Computed values

We ran r2SCAN ΔSCF on HSE06 geometries on an O atom (bonded to 1 Si at 1.63 Å and 1 Zr at 1.94 Å with an angle of 130°; 3.1 Å from the defect's centre; 2.2 Å into the amorphous SiO2 from the SiO2/Hf0.5Zr0.5O2 interface nearest the channel's lower face) at interstitial H (charge -1; 2.5 Å into the amorphous SiO2 from the SiO2/Hf0.5Zr0.5O2 interface nearest the channel's lower face) in a stack of Hf0.5Zr0.5O2/SiO2 bilayer on (001) silicon (remark: atoms' shifts narrowly missed their lab check; one small model of the interface; atoms move off their sites; a final state kept from drawing electrons into an empty level) and found that its change in the same atom's O 1s binding energy on introducing the defect is 0.03 eV.
We ran r2SCAN ΔSCF on an O atom (of a hydroxyl; neighbours Zn at 2.03 Å (which has 3 O), Zn at 2.10 Å (3 O), Zn at 2.10 Å (4 O); H at 1.010 Å; 1.01 Å from the defect) at interstitial H (charge -1; as a hydroxyl; nearest metals Zn at 2.5 Å, Ga at 2.7 Å, Zn at 2.7 Å, In at 2.9 Å and In at 2.9 Å) in amorphous oxide with a metal composition of In:Ga:Zn = 2:1:3 (remark: a learned potential made the glass; it may ionize in a larger cell; metals trap two of the electrons, and in HSE06 such forms are almost never as stable as charge +1; includes a lasting rearrangement of the glass; without the cell's charged background, about 0.2 eV higher per unit of positive charge) and found that its O 1s core-level binding energy shift relative to the O average in the defect-free film is 0.61 eV.